Calculations on CaNiO2 (space group #123) (at 12 GPa) with r²SCAN yield a V/N of 11 Å3/atom.
With r²SCAN, we obtain for NiPd2Sn4 (space group #8) ((010)-plane biaxial strain: -3%) an a-axis lattice constant of 12.26 angstrom, a unit cell dimension b of 4.315 angstrom, a lattice parameter c of 5.249 angstrom, a ρ_calc of 9.227 g/cm^3, an average nearest-neighbour interatomic distance of 2.654 angstrom and a shortest bond length from Ni to its first coordination sphere of 2.638 angstrom.
Calculations on Al3Co4Ta (space group #139) with EAM (force field) yield a V/N of 14 Å3/atom.
With r²SCAN, we obtain for LaPdSr3 (space group #107) a K_0 of 17 GPa.
Calculations on F6HfLi2 (space group #162) with r2SCAN+SOC yield a calculated E_g (direct) of 8.347 eV.
Calculations on Co4GaSc5 (space group #123) with PBEsol yield a DOS within ~0.2 eV of E_F of 0.510 states/eV per atom, a spin polarization near E_F of 15.20 % and a highest spin moment of any atom of 0.378 Bohr magnetons.
With SOGGA, we obtain for AsGePPbSn (space group #1) (fixed CdSnGePAs cell) a DOS within ~0.2 eV of E_F of 0.396 states/eV per atom.
With PBEsol, we obtain for PtAs (space group P63/mmc) a K_0 of 161 GPa.